With r²SCAN with semicore states, we obtain for an O atom (bonded to 3 In and 1 Zn at 2.02 to 2.64 Å) in underdense amorphous InGaZnO4 of density 5.24 g/cm³ (quenched structure 3, no defects) (remark: such values missed their lab check; a learned potential made the glass) a quadrupole coupling C_Q of ¹⁷O of 2.67 MHz.